Computed values

With HSE06 on r²SCAN geometries, we obtain for an O atom (bonded to 3 In and 1 Zn at 2.02 to 2.22 Å) in amorphous InGaZnO4 of low density (5.24 g/cm³) (defect-free, quenched sample 2) (remark: such values missed their lab check; a learned potential made the glass) a quadrupole coupling C_Q of ¹⁷O of 1.82 MHz.